Simulation summary

Pt2PdTeSe5 in Cm by DFT-HSE06 (remark: doubtful: it relaxed to a cell whose proportions differ from the given one's by over 8%) -> cell volume per atom 22 Å^3/atom